| Crystal | Symmetry | Theory | Refractive index along the a axis at 589 nm | Refractive index nb at 589 nm | n (E ∥ c, λ = 589 nm) |
|---|---|---|---|---|---|
| Rb2ZrTiS5 | Cmc21 | r2SCAN+rVV10 shifted to the HSE06 gap | 2.47 | 2.51 | 2.33 |